Q: What does r2SCAN+rVV10, from the Fermi surface give for CaInP in #129?
A: The average plasma frequency ωp is 3.58 eV.

Task: estimate the r2SCAN, from the Fermi surface result for AgBi3 in #44.
Answer: average plasma frequency ωp 5.85 eV